{"formula": "OH-terminated α-cristobalite SiO₂(101) with 4.9 single Si-OH groups per nm²", "case": "band of the antisymmetric N-H stretch of NH2 bonded to Mo (one mode per cell) at the reacting site after the step O-MoCl4* + NH3 → O-MoCl3(NH2)* + HCl (earlier: MoCl5 binds at O-H and loses Cl as HCl), 1.6 nm² cell", "xc": "PBEsol", "remark": "the product may have lower forms", "bond length averaged over the stretching bonds [Å]": 1.026}
{"formula": "cubic SnCuMg", "sg": "F4̄3m", "xc": "r²SCAN", "remark": "not checked against measurements", "areal ballistic conductance for transport normal to the (001) plane [×10¹⁵ S/m²]": 0.704, "areal ballistic conductance for transport normal to the (110) plane [×10¹⁵ S/m²]": 0.686, "areal ballistic conductance for transport normal to the (111) plane [×10¹⁵ S/m²]": 0.713, "orientation-averaged ballistic conductance per unit area [×10¹⁵ S/m²]": 0.701}
{"formula": "hexagonal TaN", "sg": "P6̄m2", "case": "freestanding (0001) thin film (t = 1.01 nm), 7 atomic layers, both faces Ta-terminated, 300 K, current along [1-100]", "xc": "RPBE on rescaled r2SCAN geometries", "remark": "not checked against measurements; functionals differ widely on its moments", "G_ball/W [G₀/nm]": 8.61, "ballistic conductance per unit area [×10¹⁵ S/m²]": 0.655, "(G_bal/A)/(G_bal/A)_bulk": 15.8, "σ/σ_bulk in the constant relaxation time approximation with τ = τ_bulk": 13.8}
{"formula": "tetragonal Al₃Zr", "sg": "I4/mmm", "case": "(001)-oriented surface, outer planes as cut: Zr/Al/Al2/Al at depths of 0.0/0.1/2.3/4.4 Å, axes: 4.0 × 4.0 × 17.3 Å", "xc": "optB88-vdW//rev-vdW-DF2", "remark": "not checked against measurements", "surface energy σ (at mid-range chemical potentials) [J/m²]": 2.23}
{"formula": "hydroxylated (1̄11) surface of monoclinic HfO₂ with 2.3 terminal OH/nm² and 2.3 bridging OH/nm²", "case": "band of the skeletal bend at W bonded to five F and two O (mixed with the skeletal bend at Hf bonded to F and six O; the 3rd highest in wavenumber of 3 such; one mode per cell) at the reacting site after the step O-H* + WF6 → O-WF5* + HF, 1.3 nm² cell", "xc": "PBEsol", "remark": "such values missed their lab check in r2SCAN+rVV10; the product may have lower forms; less sure, as it couples to atoms that were held", "harmonic vibrational wavenumber ν̃ [cm-1]": 312}
{"formula": "ZrO₂ (polar orthorhombic Pca2₁) doped with Zn on 3.12% of the cation sublattice and charge-balanced by vacancies on 1.56% of O sites", "case": "(111) film at 0% biaxial strain, one quasi-random Zr31ZnO63 cell", "xc": "r2SCAN+rVV10", "average Bader charge of Zn [e]": 1.36, "average Bader charge of Zr [e]": 2.69, "average Bader charge of O [e]": -1.34}
{"formula": "monoclinic ordered Hf₀.₅Zr₀.₅O₂", "sg": "Pc", "case": "zirconium-site vacancy paired with hydrogen at an interstitial site (V(Zr)–Hᵢ), an ordered alloy, in its lowest form at each charge", "xc": "r²SCAN", "remark": "not checked against measurements", "trace of the relaxation volume tensor for q = -1, EF at the VBM [Å3]": 4.4, "ΔV_rel (q = -1, EF = EC) [Å3]": 2.3, "strain derivative of the defect formation energy, dE_f/dε, for biaxial tension in the (001) plane, q = -1, EF at the VBM [meV/%]": 20, "strain coefficient of the formation energy for uniaxial stress along [100], tension positive, charge state q = -1, EF = VBM [meV/%]": 79}
{"formula": "gaseous BMe(NH3)", "case": "name: ammine(methyl)boron", "xc": "ωB97X-D3(BJ)", "zero point energy (ZPE) [eV]": 2.066}
{"formula": "monolayer MoS₂ with an adsorbed Mn_2 cluster", "case": "unreacted with the surface", "xc": "PBEsol", "remark": "the same calculation in r2SCAN+rVV10 missed its lab check; rests on an intact structure that is metastable against reacting with the surface", "energy of the heaped or upright form less the flat-lying form [eV]": 0.80}
{"formula": "orthorhombic HfAs₂", "sg": "Pnma", "case": "r2SCAN structure, axes b < a < c", "xc": "LAK", "areal ballistic conductance for transport normal to the (111) plane [×10¹⁵ S/m²]": 0.0779}
{"formula": "near-interface As dangling-bond trap with Al, Ga and In back bonds (one of each) for Al₂O₃ on As-terminated In₀.₅Ga₀.₅As(001)", "case": "1.1 Å into the In0.5Ga0.5As from interface 1, the upper As-terminated (001) face of In0.5Ga0.5As against Al2O3, total charge +1, reaction: As-H + H in a bond of the channel → bare As + H2", "xc": "HSE06", "remark": "one path at one site in one model; the bonds that change differ from those named; not checked against measurements", "ΔE of the initial state vs. lone neutral DB, free H₂ and one hole at E_VBM(In₀.₅Ga₀.₅As) [eV]": -0.53, "transition state (TS) energy with the zero set at the non-interacting neutral dangling bond, gas-phase H₂ and In₀.₅Ga₀.₅As valence-band-edge hole [eV]": 0.83, "E_final − [E(isolated DB⁰) + E(H₂, gas) + E(h⁺ at In₀.₅Ga₀.₅As VBM)] [eV]": -0.25}
{"formula": "polar o-phase (Pca21) ZrO₂ (101) film with 16 layers of metal ions and vacuum on both sides", "case": "polar axis c, bare, faces named by its polarization as cut", "xc": "r2SCAN+rVV10", "remark": "not checked against measurements; the film left that phase as it relaxed, and what it became depends on the search", "⟨q_Bader⟩ of cations in cation layer 1 (numbered from the surface that P points to) [e]": 2.60, "⟨q_Bader⟩ of cations in cation layer 2 (numbered from the surface that P points to) [e]": 2.65, "⟨q_Bader⟩ of cations in cation layer 3 (numbered from the surface that P points to) [e]": 2.68, "⟨q_Bader⟩ of cations in cation layer 4 (numbered from the surface that P points to) [e]": 2.68, "⟨q_Bader⟩ of cations in cation layer 5 (numbered from the surface that P points to) [e]": 2.69, "⟨q_Bader⟩ of cations in cation layer 6 (numbered from the surface that P points to) [e]": 2.69}
{"formula": "gas-phase dissociative ionization e⁻ + ZnCl(hfac) → ZnCl⁺ + hfac + 2 e⁻", "case": "hfac: hexafluoroacetylacetonato", "xc": "ωB97M-V//ωB97X-D3(BJ)", "remark": "not checked against measurements", "thermochemical reaction threshold ΔE(0 K) [eV]": 13.12}
{"formula": "Pca2₁ HfO₂ with Ga on 12.5% and Nb on 12.5% of the cation sites", "case": "stress-free, one quasi-random Hf24Ga4Nb4O64 cell, single domain, axis 1 the long one and 3 along the polarization as counted from fluorite", "xc": "PBEsol", "remark": "not checked against measurements", "C44 [GPa]": 73, "C55 [GPa]": 62, "C66 [GPa]": 99}
{"formula": "Cu (111), bare", "case": "full inhibitor layer of butyl(dimethylamino)dimethylsilane (bound by SiMe2(nBu)(NMe2) → SiC8H20N* + ½ H2), 1.48 nm² cell, 1.3 molecules per nm²", "xc": "r2SCAN+rVV10", "largest opening diameter after removal of the most weakly bound molecule [Å]": 6.5, "covered area fraction (van der Waals spheres)": 0.78, "widest opening diameter [Å]": 4.0, "average layer height above the surface, taken at the molecules' uppermost atoms [Å]": 5.4}
{"formula": "alpha-Al2O3", "sg": "R-3c", "case": "Ge on Al's site, charge -3, Ge relaxed off the site, no free-carrier scattering, 1e20 defects/cm³, averaged over directions", "xc": "PBEsol (partly with r2SCAN force constants) + T-matrix and Boltzmann transport", "remark": "the same calculation in r2SCAN missed its lab check on dopants that give free carriers; the defect's scattering is probably a little low; may not be converged in the phonon mesh", "phonon thermal conductivity at 300 K with defect-induced force-constant changes but no mass difference [W/mK]": 22.3}